Calculated properties

PBEsol, quasi-harmonic to first order predicts that skutterudite SrPt4Ge12 has a PBEsol mean coefficient of linear thermal expansion (CLTE) between 300 and 1000 K of 9.8 ppm/K, an α_L (directional mean, 300 K, PBEsol) of 9.3 ppm/K, an average Grüneisen parameter at 300 K (PBEsol) of 1.45 and a (∂P/∂T)_V at 300 K from PBEsol of 3.06 MPa/K.
PBEsol, quasi-harmonic to first order predicts that tetragonal Mg2Ir5BeB2 (space group P4/mbm) has a PBEsol mean coefficient of linear thermal expansion (CLTE) between 300 and 1000 K of 8.8 ppm/K, an α_L (directional mean, 300 K, PBEsol) of 7.8 ppm/K, an average Grüneisen parameter at 300 K (PBEsol) of 1.89 and a (∂P/∂T)_V at 300 K from PBEsol of 5.55 MPa/K.
PBEsol, quasi-harmonic to first order predicts that tetragonal lutetium tetraboride (space group P4/mbm) has a PBEsol mean coefficient of linear thermal expansion (CLTE) between 300 and 1000 K of 7.9 ppm/K, an α_L (directional mean, 300 K, PBEsol) of 6.0 ppm/K, an average Grüneisen parameter at 300 K (PBEsol) of 1.29 and a (∂P/∂T)_V at 300 K from PBEsol of 3.24 MPa/K.
PBEsol, quasi-harmonic to first order gives hexagonal ScAuAl (space group P-62c) a PBEsol mean coefficient of linear thermal expansion (CLTE) between 300 and 1000 K of 12.0 ppm/K, an α_L (directional mean, 300 K, PBEsol) of 11.4 ppm/K, an average Grüneisen parameter at 300 K (PBEsol) of 1.79 and a (∂P/∂T)_V at 300 K from PBEsol of 3.85 MPa/K.
PBEsol, quasi-harmonic to first order gives hexagonal Zr5AgSn3 (space group P63/mcm) a PBEsol mean coefficient of linear thermal expansion (CLTE) between 300 and 1000 K of 9.8 ppm/K, an α_L (directional mean, 300 K, PBEsol) of 9.4 ppm/K, an average Grüneisen parameter at 300 K (PBEsol) of 1.71 and a (∂P/∂T)_V at 300 K from PBEsol of 3.28 MPa/K.
PBEsol, quasi-harmonic to first order gives trigonal YZn4Al4P8 (space group P3m1) a PBEsol mean coefficient of linear thermal expansion (CLTE) between 300 and 1000 K of 7.1 ppm/K, an α_L (directional mean, 300 K, PBEsol) of 6.1 ppm/K, an average Grüneisen parameter at 300 K (PBEsol) of 0.82 and a (∂P/∂T)_V at 300 K from PBEsol of 1.50 MPa/K.
PBEsol, quasi-harmonic to first order predicts that orthorhombic Zr3As2 (space group Pnma) has a PBEsol mean coefficient of linear thermal expansion (CLTE) between 300 and 1000 K of 8.0 ppm/K, an α_L (directional mean, 300 K, PBEsol) of 7.6 ppm/K, an average Grüneisen parameter at 300 K (PBEsol) of 1.53 and a (∂P/∂T)_V at 300 K from PBEsol of 3.07 MPa/K.
PBEsol, quasi-harmonic to first order predicts that orthorhombic Nb5Ga13 (space group Cmmm) has a PBEsol mean coefficient of linear thermal expansion (CLTE) between 300 and 1000 K of 11.2 ppm/K, an α_L (directional mean, 300 K, PBEsol) of 10.7 ppm/K, an average Grüneisen parameter at 300 K (PBEsol) of 1.73 and a (∂P/∂T)_V at 300 K from PBEsol of 4.34 MPa/K.
PBEsol, quasi-harmonic to first order gives tetragonal NdSbTe (space group P4/nmm) a PBEsol mean coefficient of linear thermal expansion (CLTE) between 300 and 1000 K of 12.2 ppm/K, an α_L (directional mean, 300 K, PBEsol) of 12.0 ppm/K, an average Grüneisen parameter at 300 K (PBEsol) of 1.65 and a (∂P/∂T)_V at 300 K from PBEsol of 2.32 MPa/K.
PBEsol, quasi-harmonic to first order predicts that NdGaSb2 (space group I-42d) has a PBEsol mean coefficient of linear thermal expansion (CLTE) between 300 and 1000 K of 12.2 ppm/K, an α_L (directional mean, 300 K, PBEsol) of 11.9 ppm/K, an average Grüneisen parameter at 300 K (PBEsol) of 1.50 and a (∂P/∂T)_V at 300 K from PBEsol of 2.34 MPa/K.